First-principles data

Ca₂CoPdO₅ (space group Cmc2₁) was studied in r2SCAN+U, where its mean Bader basin volume (Ca) equals 11.2 Å³, its mean Bader basin volume (Co) equals 9.9 Å³, its mean Bader basin volume (Pd) equals 11.5 Å³ and its mean Bader basin volume (O) equals 12.1 Å³.
PuI2Br6 (space group C2/c) was studied in r2SCAN+rVV10, where its mean Bader basin volume (Pu) equals 19.8 Å³, its mean Bader basin volume (I) equals 42.4 Å³ and its mean Bader basin volume (Br) equals 38.7 Å³.
NaLiPuCl₅ (space group C2/c) was studied in r2SCAN+U, where its mean Bader basin volume (Na) equals 10.8 Å³, its mean Bader basin volume (Li) equals 3.6 Å³, its mean Bader basin volume (Pu) equals 20.6 Å³ and its mean Bader basin volume (Cl) equals 36.5 Å³.
Ba₆NiPt₂ (space group C2/m) was studied in r2SCAN+rVV10, where its mean Bader basin volume (Ba) equals 44.6 Å³, its mean Bader basin volume (Ni) equals 37.5 Å³ and its mean Bader basin volume (Pt) equals 43.0 Å³.
Within r2SCAN, Ca₃PtP₂ (space group Pnma) is found to have a mean Bader basin volume (Ca) of 14.5 Å³, a mean Bader basin volume (Pt) of 26.9 Å³ and a mean Bader basin volume (P) of 32.9 Å³.
LaMg₂Cu₂ (space group C2/m) was studied in r2SCAN, where its mean Bader basin volume (La) equals 25.8 Å³, its mean Bader basin volume (Mg) equals 13.3 Å³ and its mean Bader basin volume (Cu) equals 28.2 Å³.
HfTi5Fe4 (space group P4/mmm) was studied in r2SCAN, where its mean Bader basin volume (Hf) equals 21.6 Å³, its mean Bader basin volume (Ti) equals 10.3 Å³ and its mean Bader basin volume (Fe) equals 16.6 Å³.
Within r2SCAN, LaZr₃N₄ (space group P6₃/mmc) is found to have a mean Bader basin volume (La) of 18.7 Å³, a mean Bader basin volume (Zr) of 11.5 Å³ and a mean Bader basin volume (N) of 13.2 Å³.
KTlIn₂Cl₈ (space group I4̄) was studied in r2SCAN+rVV10, where its mean Bader basin volume (K) equals 20.8 Å³, its mean Bader basin volume (Tl) equals 29.9 Å³, its mean Bader basin volume (In) equals 16.0 Å³ and its mean Bader basin volume (Cl) equals 33.1 Å³.
Within r2SCAN, Rh₄Sb (space group I4/m) is found to have a mean Bader basin volume (Rh) of 14.7 Å³ and a mean Bader basin volume (Sb) of 15.4 Å³.
C₇H₇NO₅S (space group P1̄) was studied in r2SCAN+rVV10, where its mean Bader basin volume (C) equals 10.2 Å³, its mean Bader basin volume (H) equals 5.7 Å³, its mean Bader basin volume (O) equals 16.7 Å³, its mean Bader basin volume (N) equals 7.1 Å³ and its mean Bader basin volume (S) equals 5.6 Å³.
Within r2SCAN+U+rVV10, C₂H₆FeO₆ (space group P2₁/c) is found to have a mean Bader basin volume (Fe) of 9.8 Å³, a mean Bader basin volume (H) of 3.1 Å³, a mean Bader basin volume (C) of 6.2 Å³ and a mean Bader basin volume (O) of 16.6 Å³.
Within r2SCAN+rVV10, Ba2AuS (space group Pmmn) is found to have a mean Bader basin volume (Ba) of 28.5 Å³, a mean Bader basin volume (Au) of 42.8 Å³ and a mean Bader basin volume (S) of 37.2 Å³.
Sc2Ni3RhSi4 (space group P-4m2) was studied in r2SCAN, where its mean Bader basin volume (Sc) equals 10.9 Å³, its mean Bader basin volume (Ni) equals 14.8 Å³, its mean Bader basin volume (Rh) equals 19.3 Å³ and its mean Bader basin volume (Si) equals 13.6 Å³.
Na₃Eu₃Bi₂Sb (space group P6̄2m) was studied in r2SCAN+rVV10, where its mean Bader basin volume (Na) equals 10.2 Å³, its mean Bader basin volume (Eu) equals 25.8 Å³, its mean Bader basin volume (Bi) equals 56.0 Å³ and its mean Bader basin volume (Sb) equals 59.9 Å³.
Within r2SCAN, Rh₃InSnSe₂ (space group R3̄m) is found to have a mean Bader basin volume (Rh) of 17.4 Å³, a mean Bader basin volume (In) of 17.6 Å³, a mean Bader basin volume (Sn) of 19.7 Å³ and a mean Bader basin volume (Se) of 20.9 Å³.